r²SCAN+rVV10 run on Hf0.5Zr0.5O2:Ga (Pca2₁, 6.25% cation-site substitution, 1.56% of O sites vacant for charge balance), coherent with the (001) plane of the polar phase at +3% biaxial strain, in its own most stable orientation, one SQS supercell (Hf15Zr15Ga2O63) finished: Ga effective coordination number = 4.9, mean bond length at Ga sites = 1.968 Å, Hf effective coordination number = 6.3, mean bond length at Hf sites = 2.128 Å, Zr effective coordination number = 6.3, mean bond length at Zr sites = 2.142 Å